Simulation summary

r²SCAN gives cubic CMn3Mo3 (Fd-3m) an atomic volume of 12.9 A^3/atom. r²SCAN gives the triclinic Cu13Ga2 (11-3) surface (P-1) a surface energy of 1.38 J/m².